Calculated properties

When CoSb3 in Im-3 is calculated with r2SCAN meta-GGA, the mass-specific isochoric heat capacity at 298 K is 0.222 kJ/(kg K).

We ran r2SCAN meta-GGA on ScWN3 in P21/m and found that its mass-specific isochoric heat capacity at 298 K is 0.329 kJ/(kg K).